Calculated properties

r²SCAN+rVV10 run on (100)-oriented silver(II) hexafluoroantimonate surface (P-1), F termination above 2 F, from the bulk band edges finished: electron affinity (EA) = 9.0 eV
DFT-HSE06 run on (001)-oriented ScY7O12 surface (C2/c), Y termination above Y2O6, from the bulk band edges finished: electron affinity (EA) = 0.1 eV
r²SCAN+rVV10 run on (101)-oriented chalcopyrite zinc tin antimonide surface, half a layer of Sb termination above Zn, from the bulk band edges finished: electron affinity (EA) = 4.1 eV
r²SCAN+rVV10 run on (100)-oriented Sm2BaS4 surface (Pnma), Ba termination above S, from the bulk band edges (remark: 4f levels left out) finished: electron affinity (EA) = 2.5 eV
DFT-r2SCAN run on (311)-oriented R-niobium pentoxide surface, half a layer of O termination above half a layer of Nb, half a layer of O and O, from the bulk band edges finished: electron affinity (EA) = 6.0 eV; vs measured: Nb2O5 (phase not stated): electron affinity 4.33 eV
DFT-r2SCAN run on (001)-oriented Mo4ThK4O16 surface (I41/a), 2 O termination above 2 O and 4 O, from the bulk band edges finished: electron affinity (EA) = 3.2 eV
DFT-r2SCAN run on (10-1)-oriented GaSi3C3N surface (Pm), Ga termination above C, from the bulk band edges finished: electron affinity (EA) = 3.0 eV
DFT-r2SCAN run on (110)-oriented Cd2MgS3 surface (Cmc21), MgCdS2 termination above Cd2S2, from the bulk band edges finished: electron affinity (EA) = 4.1 eV
DFT-HSE06 run on (110)-oriented HgMg3Te4 surface (P-43m), MgHgTe2 termination above Mg2Te2, from the bulk band edges finished: electron affinity (EA) = 4.2 eV
DFT-r2SCAN run on (110)-oriented AlCuTeO6 surface (P42nm), 3 O termination above Cu2Al2Te2O6, from the bulk band edges finished: electron affinity (EA) = 6.8 eV
DFT-HSE06 run on (01-1)-oriented Mo4SrBa3O16 surface (P1), 2 Ba termination above 2 O, from the bulk band edges finished: electron affinity (EA) = 1.0 eV
DFT-HSE06 run on (100)-oriented α-zinc metaphosphate surface, 2 O termination above P and O, from the bulk band edges finished: electron affinity (EA) = 4.9 eV
DFT-HSE06 run on rhombohedral BaTiO3 (R3m), (11-20) surface, ending in half a plane of O over BaTiO, from the bulk band edges finished: electron affinity (EA) = 3.0 eV; vs measured: BaTiO3 (P4mm): electron affinity 3.82 eV
DFT-r2SCAN run on (100)-oriented GaInN2 surface (Pmc21), GaN termination above InN, from the bulk band edges finished: electron affinity (EA) = 5.3 eV
DFT-r2SCAN run on (010)-oriented Au2CuF8 surface (P21/c), F termination above Au, from the bulk band edges finished: electron affinity (EA) = 8.2 eV
DFT-HSE06 run on (11-20)-oriented β-beryllium nitride surface, Be3N2 termination above Be3N2, from the bulk band edges finished: electron affinity (EA) = 1.6 eV
r²SCAN+rVV10 run on (31-1)-oriented Ca2SrBaTe4 surface (P2/m), SrCaTe2 (out of Ca2SrBaTe4) termination above Ca2SrBaTe4, from the bulk band edges finished: electron affinity (EA) = 2.9 eV
DFT-HSE06 run on (110)-oriented NbAlSrO5 surface (C2/c), Sr termination above O, from the bulk band edges finished: electron affinity (EA) = 0.3 eV
r²SCAN+U run on (01-12)-oriented cobalt orthogermanate surface (R-3m), Co2O4 termination above Ge, from the bulk band edges finished: electron affinity (EA) = 3.6 eV
DFT-r2SCAN run on ErPtSb (F-43m), (110) surface, ending in ErPtSb over ErPtSb, from the bulk band edges (remark: 4f levels left out) finished: electron affinity (EA) = 3.4 eV
DFT-HSE06 run on BaAgAsS3 (C2/m), (11-1) surface, ending in half a plane of S over As, from the bulk band edges finished: electron affinity (EA) = 4.6 eV
DFT-HSE06 run on (11-1)-oriented C22H24CuN4O4 surface (P-1), O (out of CONH) termination above half a layer of C2O2H4, 2 C, CH3, CNH (out of CONH) and CH, from the bulk band edges finished: electron affinity (EA) = 3.5 eV
r²SCAN+rVV10 run on (001)-oriented Ca(H2PO4)2·H2O surface (P-1), H termination above H and O, from the bulk band edges finished: electron affinity (EA) = 1.4 eV
DFT-r2SCAN run on (112)-oriented MgAg2GeS4 surface (I-4), S termination above 2 S, from the bulk band edges finished: electron affinity (EA) = 4.8 eV
DFT-HSE06 run on (01-12)-oriented Sc4Ba3O9 surface (R-3m), half a layer of BaO termination above O, from the bulk band edges finished: electron affinity (EA) = 0.1 eV
DFT-HSE06 run on Mg2CdZnSe4 (I-42m), (001) surface, ending in half a plane of Mg over 2 Se, from the bulk band edges finished: electron affinity (EA) = 5.0 eV
DFT-r2SCAN run on (001)-oriented ordered inverse spinel zinc orthotitanate surface, half a layer of Zn termination above O, from the bulk band edges finished: electron affinity (EA) = 3.6 eV
r²SCAN+U run on (011)-oriented Ni11Zn2O13 surface (Immm), half a layer of O termination above Zn, O, Ni, O, Ni, O, Ni, O and Ni, from the bulk band edges finished: electron affinity (EA) = 2.3 eV
r²SCAN+rVV10 run on (001)-oriented Nb2PS10 surface (P21212), S termination above 2 S, from the bulk band edges finished: electron affinity (EA) = 3.7 eV
DFT-HSE06 run on (01-12)-oriented 15R-zinc sulfide surface, half a layer of S termination above Zn, S, Zn and S, from the bulk band edges finished: electron affinity (EA) = 3.5 eV; vs measured: ZnS (zincblende, F-43m): electron affinity 3.9 eV
DFT-HSE06 run on (111)-oriented Ti2In2O7 surface (C2/m), O termination above O and In, from the bulk band edges finished: electron affinity (EA) = 3.0 eV
DFT-HSE06 run on Cd3Se2S (Cc), (13-3) surface, ending in Cd3Se2S over Cd3Se2S, from the bulk band edges finished: electron affinity (EA) = 4.7 eV